CH3CH* + O* → CH3C* + OH* on Rh(111) by harmonic transition-state theory on optB88-vdW//rev-vdW-DF2 (remark: the same calculation in rev-vdW-DF2 missed its lab check on barriers; only an estimate, as no saddle converged) -> 200 °C forward rate constant per site at unit coverages, log10(k/s⁻¹) 5.6, 300 °C forward rate constant per site at unit coverages, log10(k/s⁻¹) 7.0, 400 °C forward rate constant per site at unit coverages, log10(k/s⁻¹) 8.0, log10 of the site-normalized backward rate constant in s⁻¹ at unit coverages, 300 °C 2.5
CHCHCHCHCC* + O* → CHCCHCHCC* + OH* on Mo(110) by harmonic transition-state theory on rev-vdW-DF2 (remark: this method missed its lab check on barriers; a lower path, on which other bonds change too, may exist) -> 200 °C forward rate constant per site at unit coverages, log10(k/s⁻¹) -3.8, 300 °C forward rate constant per site at unit coverages, log10(k/s⁻¹) -0.8, 400 °C forward rate constant per site at unit coverages, log10(k/s⁻¹) 1.3, log10 of the site-normalized backward rate constant in s⁻¹ at unit coverages, 300 °C 1.1
the reaction CH2CHCH2* → CH2CHCH* + H* on Ru(0001) by harmonic transition-state theory on rev-vdW-DF2 (remark: this method missed its lab check on barriers) -> base-10 logarithm of the forward reaction rate constant in s⁻¹ at 200 °C 10.7, base-10 logarithm of the forward reaction rate constant in s⁻¹ at 300 °C 11.1, base-10 logarithm of the forward reaction rate constant in s⁻¹ at 400 °C 11.4, log10 of the site-normalized backward rate constant in s⁻¹ at unit coverages, 300 °C 7.6
loss of one H atom from adsorbed AlHCl2 to the Al/Ir-terminated IrAl(110) surface, leaving AlCl2* and H* by harmonic transition-state theory on r2SCAN+rVV10//rev-vdW-DF2 (remark: the same calculation in rev-vdW-DF2 missed its lab check on barriers; a bond is so stretched that an adsorbate may be little more than its pieces) -> base-10 logarithm of the forward reaction rate constant in s⁻¹ at 200 °C 11.5, base-10 logarithm of the forward reaction rate constant in s⁻¹ at 300 °C 11.8, base-10 logarithm of the forward reaction rate constant in s⁻¹ at 400 °C 12.0
SiCl3OC(CH3)(CHC(CH3)(O))* → acac* + SiCl3* on the Si-terminated IrSi(011) surface (b < a < c), acac: acetylacetonate by harmonic transition-state theory on RPBE//rev-vdW-DF2 (remark: a lower, chelated state may have been missed) -> base-10 logarithm of the forward reaction rate constant in s⁻¹ at 200 °C -6.9, base-10 logarithm of the forward reaction rate constant in s⁻¹ at 300 °C -3.3, base-10 logarithm of the forward reaction rate constant in s⁻¹ at 400 °C -0.7
reaction Ir(acac)* + O* → Ir(CH3C(O)CC(CH3)O)* + OH* on Ir(111), acac: acetylacetonate by harmonic transition-state theory on r2SCAN+rVV10//rev-vdW-DF2 (remark: the same calculation in rev-vdW-DF2 missed its lab check on barriers) -> 200 °C forward rate constant per site at unit coverages, log10(k/s⁻¹) 4.3, 300 °C forward rate constant per site at unit coverages, log10(k/s⁻¹) 6.0, 400 °C forward rate constant per site at unit coverages, log10(k/s⁻¹) 7.2, log10 of the site-normalized backward rate constant in s⁻¹ at unit coverages, 300 °C 6.3
the reaction Ni(CH2CHCH)(Cp)* → Ni(Cp)* + CH2CHCH* on Al/Ni-terminated NiAl(110) by harmonic transition-state theory on r2SCAN+rVV10//rev-vdW-DF2 (remark: the same calculation in rev-vdW-DF2 missed its lab check on barriers) -> base-10 logarithm of the forward reaction rate constant in s⁻¹ at 200 °C 11.4, base-10 logarithm of the forward reaction rate constant in s⁻¹ at 300 °C 11.7, base-10 logarithm of the forward reaction rate constant in s⁻¹ at 400 °C 11.8, log10 of the site-normalized backward rate constant in s⁻¹ at unit coverages, 300 °C 9.1
the reaction CHCHCHC* → CHCHCC* + H* on Si-terminated CoSi2(111) by harmonic transition-state theory on RPBE//rev-vdW-DF2 -> base-10 logarithm of the forward reaction rate constant in s⁻¹ at 200 °C -1.9, base-10 logarithm of the forward reaction rate constant in s⁻¹ at 300 °C 0.8, base-10 logarithm of the forward reaction rate constant in s⁻¹ at 400 °C 2.7, log10 of the site-normalized backward rate constant in s⁻¹ at unit coverages, 300 °C 5.2
reaction Sc(Me-amd)3* → Sc(CH3NC(CH3)NCH2)(Me-amd)2* + H* on Al/Sc-terminated Al3Sc(111), Me-amd: N,N'-dimethylacetamidinate by harmonic transition-state theory on rev-vdW-DF2 (remark: this method missed its lab check on barriers) -> base-10 logarithm of the forward reaction rate constant in s⁻¹ at 200 °C 5.3, base-10 logarithm of the forward reaction rate constant in s⁻¹ at 300 °C 6.7, base-10 logarithm of the forward reaction rate constant in s⁻¹ at 400 °C 7.7, log10 of the site-normalized backward rate constant in s⁻¹ at unit coverages, 300 °C 4.2, log10 of the reactive uptake coefficient per gas-surface collision at T = 300 °C 0.0
CHCCHCHC* fragmentation step giving CCHCHC* + CH* on an W(110) slab by harmonic transition-state theory on r2SCAN+rVV10//rev-vdW-DF2 (remark: the same calculation in rev-vdW-DF2 missed its lab check on barriers) -> base-10 logarithm of the forward reaction rate constant in s⁻¹ at 200 °C 4.1, base-10 logarithm of the forward reaction rate constant in s⁻¹ at 300 °C 5.8, base-10 logarithm of the forward reaction rate constant in s⁻¹ at 400 °C 6.9, log10 of the site-normalized backward rate constant in s⁻¹ at unit coverages, 300 °C 0.0
elementary step HN(CH3)2* + * → N(CH3)2* + H* on C54-TiSi2(111) with Si termination by harmonic transition-state theory on r2SCAN+rVV10//rev-vdW-DF2 (remark: the same calculation in rev-vdW-DF2 missed its lab check on barriers) -> base-10 logarithm of the forward reaction rate constant in s⁻¹ at 200 °C 4.2, base-10 logarithm of the forward reaction rate constant in s⁻¹ at 300 °C 5.7, base-10 logarithm of the forward reaction rate constant in s⁻¹ at 400 °C 6.7, log10 of the site-normalized backward rate constant in s⁻¹ at unit coverages, 300 °C 3.2, log10 of the reactive uptake coefficient per gas-surface collision at T = 300 °C -2.7
reaction SiF* → F* + Si* on Si-terminated hexagonal MoSi2(10-11) by harmonic transition-state theory on r2SCAN+rVV10//rev-vdW-DF2 (remark: the same calculation in rev-vdW-DF2 missed its lab check on barriers) -> base-10 logarithm of the forward reaction rate constant in s⁻¹ at 200 °C -0.2, base-10 logarithm of the forward reaction rate constant in s⁻¹ at 300 °C 2.0, base-10 logarithm of the forward reaction rate constant in s⁻¹ at 400 °C 3.6, log10 of the site-normalized backward rate constant in s⁻¹ at unit coverages, 300 °C 2.6
Al(Me-amd)I* → Al(Me-amd)* + I* on the Al/Rh-terminated RhAl(110) surface, Me-amd: N,N'-dimethylacetamidinate by harmonic transition-state theory on optB88-vdW//rev-vdW-DF2 (remark: the same calculation in rev-vdW-DF2 missed its lab check on barriers; a pose with a barely broken bond is lower) -> base-10 logarithm of the forward reaction rate constant in s⁻¹ at 200 °C 12.1, base-10 logarithm of the forward reaction rate constant in s⁻¹ at 300 °C 12.2, base-10 logarithm of the forward reaction rate constant in s⁻¹ at 400 °C 12.2